reaction MoCp(CO)* → Mo(Cp)* + CO* on Mo(111)
functional: optB88-vdW//rev-vdW-DF2
remark: the same calculation in rev-vdW-DF2 missed its lab check
barrier height from the adsorbed reactant to the transition state: 0.10 eV

reaction Ru(EtCp)(dmpd)* → Ru(cyclo[C(CHCH3)CHCHCHCH])(dmpd)* + H* on Ru(0001) precovered with 1.3 dmpd per nm², 1.59 nm² cell, dmpd: 2,4-dimethylpentadienyl
functional: RPBE//rev-vdW-DF2
remark: the reactant is unbound in this method, so this means little
barrier height from the adsorbed reactant to the transition state: 1.11 eV

reaction cyclo[CH(SiCl)CHCHCHCH]* → (Cp)* + SiCl* on Ni/Si-terminated NiSi(010) (axes b < a < c)
functional: rev-vdW-DF2
remark: this method missed its lab check
barrier height from the adsorbed reactant to the transition state: 0.65 eV

the reaction CH3NH* → CH3* + NH* on Si-terminated NiSi2(111)
functional: optB88-vdW//rev-vdW-DF2
remark: the same calculation in rev-vdW-DF2 missed its lab check
barrier height from the adsorbed reactant to the transition state: 2.57 eV

reaction Rh(cod)(Cp)* → Rh(cyclo[CH2CH2CHCHCH2CHCHCH])(Cp)* + H* on Rh(111) precovered with 10.2 H per nm², 1.57 nm² cell, cod: 1,5-cyclooctadiene
functional: rev-vdW-DF2
remark: this method missed its lab check on clean surfaces' barriers
barrier height from the adsorbed reactant to the transition state: 0.79 eV
change in apparent activation energy relative to the clean surface, both measured from the gas phase: 0.14 eV

SiH3Br* → SiH3* + Br* on Si-terminated C54-TiSi2(111) (17.6 preadsorbed Si/nm²), 1.36 nm² cell
functional: r²SCAN+rVV10//rev-vdW-DF2
remark: the same calculation in rev-vdW-DF2 missed its lab check on clean surfaces' barriers; the surface itself rearranges; the layer rearranges into a lower form than its reference; the layer has a lower arrangement that the search missed; counts from the reactant's rearranged layer; the search may have missed a lower arrangement of the layer
barrier height from the adsorbed reactant to the transition state: 0.29 eV
reverse activation barrier from the separately adsorbed products: 1.88 eV

cyclo[C(CHCH)CHCHCHCH]* + * → cyclo[C(CHCH)CCHCHCH]* + H* over Ir(211)
functional: r²SCAN+rVV10//rev-vdW-DF2
remark: the same calculation in rev-vdW-DF2 missed its lab check
barrier height from the adsorbed reactant to the transition state: 0.73 eV

elementary step CoCl2* → CoCl* + Cl* at the Co/Si-terminated (100) surface of CoSi
functional: r²SCAN+rVV10//rev-vdW-DF2
remark: the same calculation in rev-vdW-DF2 missed its lab check; the energy of spin polarization is rev-vdW-DF2's; the slab's lower magnetic state isn't used
barrier height from the adsorbed reactant to the transition state: 0.76 eV
saddle-point energy with respect to the gaseous reactant: -2.68 eV

decomposition of the CuH adsorbate to Cu and H adatoms on copper (111)
functional: RPBE//rev-vdW-DF2
barrier height from the adsorbed reactant to the transition state: 0.01 eV

the reaction HCl* → Cl* + H* on Al-terminated θ-CuAl2(001) precovered with 5.5 Cl per nm², 1.46 nm² cell
functional: optB88-vdW//rev-vdW-DF2
remark: the same calculation in rev-vdW-DF2 missed its lab check on clean surfaces' barriers; an adsorbed state may be short-lived
barrier height from the adsorbed reactant to the transition state: 0.36 eV

the reaction CH2CH* → CH2C* + H* on Co(0001)
functional: RPBE//rev-vdW-DF2
barrier height from the adsorbed reactant to the transition state: 0.28 eV

CH3Cl(a) → CH3(a) + Cl(a) on the Si-terminated (10-12) face of NbSi2
functional: r²SCAN+rVV10//rev-vdW-DF2
remark: the same calculation in rev-vdW-DF2 missed its lab check
barrier height from the adsorbed reactant to the transition state: 0.61 eV
saddle-point energy with respect to the gaseous reactant: 0.14 eV

Mo(NH)I2(ad) → MoNI2(ad) + H(ad) on β-Mo2N(001) (Mo/N-terminated)
functional: r²SCAN+rVV10//rev-vdW-DF2
remark: the same calculation in rev-vdW-DF2 missed its lab check; the program warned about an electronic state
barrier height from the adsorbed reactant to the transition state: 1.27 eV